First-principles data

With r2SCAN+SOC, we obtain for the (110) facet of CuMoTi$_2$ (P4/mmm) (slab thickness = 8.9 Å) (remark: doubtful: it includes the strain energy of another functional's geometry) a surface energy of 2.18 J/m².
With PBEsol, we obtain for the neutral V$_{F}$ defect (next to 1 Al and 1 Co) in Al$_2$CoF$_9$ (P$\bar{3}$m1) (supercell of 36 atoms) a density of states within about 0.4 eV of the Fermi level of 0.316 states/eV per atom, a spin polarisation near the Fermi level of -99.98 %, a net spin moment of the cell of 11 μB and a largest spin moment on one atom of 3.008 μB.